Simulation summary

With optB88-vdW//rev-vdW-DF2, we obtain for the reaction BH2OC(CF3)(CHC(CF3)(O))* → BHOC(CF3)(CHC(CF3)(O))* + H* on Ir(111) (remark: the same calculation in rev-vdW-DF2 missed its lab check; the saddle has no imaginary mode on a rigid slab; the barrier may be too low, as DFT didn't follow the whole path; the barrier may be far too high, as the path may not begin at the reactant's lowest pose) an energy of the transition state relative to the gas-phase reactant of -1.52 eV.
With LAK on r2SCAN geometries, we obtain for a Zn atom (bonded to 4 O; 2.44 Å from the defect) at interstitial H (charge +1; as a hydroxyl; nearest metals Zn at 2.4 Å, Zn at 2.5 Å, Zn at 2.7 Å, In at 3.1 Å and Ga at 3.4 Å) in low-density amorphous structure of InGaZnO$_4$ at 5.53 grams per cubic centimetre (remark: such values missed their lab check; a learned potential made the glass; includes a lasting rearrangement of the glass) a quadrupole coupling C_Q of ⁶⁷Zn of -42.7 MHz.
With RPA+rSE@PBEsol//r2SCAN+rVV10, we obtain for SiMe3(NMe2) adsorbed on bare α-quartz SiO2(0001), closed by siloxane bridges (coverage 0.70 per nm², intact) (remark: not checked against measurements) an adsorption energy (negative if bound) of -0.46 eV.
Calculations on the reaction MoO2Cl2 → MoO2Cl* + Cl* on H-terminated Ru(0001) with one H atom in every fcc hollow (1.01 nm² surface unit cell) with RPBE//r2SCAN+rVV10 (remark: r2SCAN+rVV10 missed its lab check on barriers; a lower path may exist) yield an activation barrier (from the adsorbed state) of 1.61 eV and a transition-state energy (relative to the separated reactants) of 1.88 eV.
With DFT-r2SCAN, we obtain for Si on Hf's site next to interstitial N in monoclinic HfO2 [P21/c] (charge +1) a Bader charge of Hf (one atom 3.1 Å from the defect's centre) of 2.65 e, a Bader charge of Hf (one atom 3.3 Å from the defect's centre) of 2.66 e, a Bader charge of Hf (one atom 3.4 Å from the defect's centre) of 2.67 e, a Bader charge of Hf (one atom 3.5 Å from the defect's centre) of 2.65 e, a Bader charge of Hf (one atom 3.7 Å from the defect's centre) of 2.64 e and a Bader charge of Hf (one atom 3.8 Å from the defect's centre) of 2.64 e.
With r2SCAN+rVV10, we obtain for the reaction Ru(dmbd)(CO)2* + H2 → Ru(dmbd)(CO)2(H2) (which leaves the surface) on β-Si3N4(0001) with 6.0 OH and 6.0 NH per nm², carrying the product of Ru(dmbd)(CO)3 → Ru(dmbd)(CO)2* + CO (1.50 nm² surface unit cell) (remark: the saddle may be that of another motion; the slab has a lower form) a Bader charge of the reacting O atom at the transition state of -1.48 e and a Bader charge of the reacting Ru atom at the transition state of 0.80 e.
Calculations on the reaction CHCHCHCH(C)O* + O* → CHCCHCH(C)O* + OH* on Mo(111) with harmonic transition-state theory on r2SCAN+rVV10//rev-vdW-DF2 (remark: the same calculation in rev-vdW-DF2 missed its lab check on barriers) yield a log10 of the forward rate constant in s⁻¹ (200 °C, per site at unit coverages) of -3.0, a log10 of the forward rate constant in s⁻¹ (300 °C, per site at unit coverages) of -0.1, a log10 of the forward rate constant in s⁻¹ (400 °C, per site at unit coverages) of 1.9 and a log10 of the backward rate constant in s⁻¹ (300 °C, per site at unit coverages) of 4.6.
Calculations on an ordered monolayer of the alkyne C12H5F17 (Si-H* + R-C≡CH → Si-CH=CHR*, R = 1H,1H,2H,2H-perfluorodecyl) on H-terminated Si(111) (one H per surface Si atom) (3.13 molecules/nm², 2 per cell) with rev-vdW-DF2 (remark: this kind of calculation missed its lab check) yield a monolayer thickness (from the uncoated surface's top atom to the molecules', not counting H) of 14.0 Å.
Calculations on dicobalt hexacarbonyl tert-butylacetylene adsorbed on TiN(111), with a full layer of O in the places of the next N (coverage 0.68 per nm², intact) with r2SCAN+rVV10 (remark: an idealized termination) yield a net Bader charge on the adsorbate of 0.01 e and a work function change on adsorption of 0.18 eV.
Calculations on a Cl substitutional in carbon (C) [Fd-3m] (charge -1, spin 1, about C2v symmetry, nucleus: C with 4 C at 1.53 to 1.54 Å, 3.72 Å from the atom with the most spin, mean of 4 alike) with DFT-HSE06 yield an isotropic ¹³C hyperfine coupling a of 7.69 MHz, an axial ¹³C hyperfine coupling b (A∥ = a + 2b) of 0.59 MHz, a net spin on the atom (in its Voronoi cell) of 0.010 electrons, a net s spin on the atom (in its PAW sphere) of 0.002 electrons and a net p spin on the atom (in its PAW sphere) of 0.005 electrons.
With DFT-HSE06, we obtain for Mn_Mo point defect in suspended monolayer 2H-MoTe$_2$ (remark: such sites, shapes and spins missed their lab check) a distance from the Mn atom to its nearest neighbour, Te (charge -2) of 2.68 Å and a Bader charge of the Mn atom (charge -2) of 0.82 e.
With DD-RSH-CAM, we obtain for interstitial Ta in rhombohedral moly disulfide (remark: this charge state isn't settled) a distance from the Ta atom to its nearest neighbour, S (charge -1) of 2.34 Å.
With RPBE//rev-vdW-DF2, we obtain for adsorbed Ta(HCl)(NH$_2$) on ε-TaN(10-11) (N termination) (remark: the same calculation in rev-vdW-DF2 missed its lab check; some starts fell apart, so it may be short-lived) a formation energy (against Ta(s), HCl(g), NH3(g) and H2(g)) of -0.23 eV.
With r2SCAN + a wind-force scattering model, we obtain for the hop of a host Si atom into an adjacent Si vacancy in zirconium monosilicide (ZrSi) [Cmcm] (jump vector (-1, 0, 0) in fractional coordinates, jump length 3.77 Å) (remark: this method missed its lab check; its sign is often wrong in transition metals) an electron-wind coefficient K, the wind's effective charge times the resistivity (negative if pushed along the electron flow) (current along the jump) of 63 μΩ cm.